First-principles data

Formula, Space group, Case, Theory, Result
Mg2Rh2Al, P4/mbm, -, hybrid DFT (HSE06), DOS near EF (about ±0.4 eV) 0.212 states/eV per atom
Ru₄Al₃B₂, No. 123, "neutral Cᵢ defect, 36-atom simulation cell", HISS, DOS near EF (about ±0.4 eV) 0.123 states/eV per atom
Hf₆VAs₂, No. 157, "Ta_Hf defect (12-fold site), 1 of 18 replaced", optB88-vdW, DOS near EF (about ±0.4 eV) 0.750 states/eV per atom
YMnSi, Pnma, -, hybrid DFT (HSE06), DOS near EF (about ±0.4 eV) 0.508 states/eV per atom; max. atomic spin moment ms 4.134 Bohr magnetons
La8P4S3, C2/m, "neutral S vacancy (site 1 of 2), 30-atom cell", DFT (LDA), DOS near EF (about ±0.4 eV) 0.704 states/eV per atom
Pt₅Ni₄Cu, No. 123, "Ga_Pt defect (site 1 of 3), doped with 10% gallium", DFT (PBEsol), DOS near EF (about ±0.4 eV) 1.266 states/eV per atom; spin polarization ratio near the Fermi energy -26.06 %; net spin magnetization integrated over the cell 5.896 Bohr magnetons; max. atomic spin moment ms 0.722 Bohr magnetons
V, Im-3m, "Ti substituting for V, 6.25% Ti", r2SCAN-L, DOS near EF (about ±0.4 eV) 1.716 states/eV per atom
C15 Laves phase TaV₂, -, "Nb_V defect, 1 of 16 replaced", WC, DOS near EF (about ±0.4 eV) 1.255 states/eV per atom
TaMo₃Se₇Te, No. 1, -, optB88-vdW, DOS near EF (about ±0.4 eV) 0.360 states/eV per atom
Sr4Sb3, I-43d, "neutral Sb-on-Sr antisite, 28-atom cell", rMS-RPBEl, DOS near EF (about ±0.4 eV) 0.593 states/eV per atom
RuPt2NiAl4, I4/mmm, -, DFT (LDA), DOS near EF (about ±0.4 eV) 0.339 states/eV per atom
LaAg₂Al₂, No. 67, -, DFT (r2SCAN), DOS near EF (about ±0.4 eV) 0.548 states/eV per atom
CsCl-type YZn, -, -, DFT (r2SCAN), DOS near EF (about ±0.4 eV) 0.779 states/eV per atom
SrLa2Ag2Al7, C2/m, "Pb substituting for Ag, 1 in 6", r2SCAN+SOC, DOS near EF (about ±0.4 eV) 0.351 states/eV per atom
In₂Bi₃Sb, No. 187, -, r2SCAN+rVV10, DOS near EF (about ±0.4 eV) 0.513 states/eV per atom
Ti₃TeSe₂, No. 12, -, DFT (LDA), DOS near EF (about ±0.4 eV) 0.751 states/eV per atom
Ni₃GeSi₂, No. 11, "neutral Ge_Ni defect (next to 1 Ge, 4 Ni and 5 Si), 24-atom simulation cell", HISS, DOS near EF (about ±0.4 eV) 0.308 states/eV per atom
Ta4Cr7Mo, C2221, middle pair, MS2, DOS near EF (about ±0.4 eV) 0.961 states/eV per atom
SrNi₄O₈, No. 166, "Rh_Ni defect (site 1 of 2), 1 of 8 replaced", DFT (PBEsol), DOS near EF (about ±0.4 eV) 0.615 states/eV per atom; spin polarization ratio near the Fermi energy 37.30 %; net spin magnetization integrated over the cell 2.829 Bohr magnetons; max. atomic spin moment ms 1.115 Bohr magnetons
Ca₃Pt₂Ge₃, No. 11, "neutral Cᵢ defect, 32-atom simulation cell", DFT (PBEsol), DOS near EF (about ±0.4 eV) 0.473 states/eV per atom
Mn2FeGaC, P2/m, -, DFT (r2SCAN), DOS near EF (about ±0.4 eV) 0.450 states/eV per atom; spin polarization ratio near the Fermi energy -27.24 %; max. atomic spin moment ms 3.136 Bohr magnetons
As₄Se₃O₄, No. 38, -, PBEsol+D3(BJ), DOS near EF (about ±0.4 eV) 0.093 states/eV per atom
Ta₄RhCo, No. 124, "Al_Co defect, 1 of 4 replaced", DFT (r2SCAN), DOS near EF (about ±0.4 eV) 0.822 states/eV per atom
rock salt TiC, -, "As_Ti defect, 1 of 16 replaced", hybrid DFT (HSE06), DOS near EF (about ±0.4 eV) 0.149 states/eV per atom